Simulation summary

With GFN1-xTB (tight binding), we obtain for a sheet of TaNbMo2Se8 (-0.75% uniaxial strain in its plane, at right angles to a shortest lattice vector) a strain-induced change in total energy of 0.345 meV atom⁻¹ and a uniaxial stress (tension positive) of -0.526 N/m.
With r2SCAN+D4, we obtain for caesium calcium hydride (CsCaH3) (Pm-3m, cubic) (+2% biaxial strain in (111), no Poisson relaxation) a static k value of 8.5.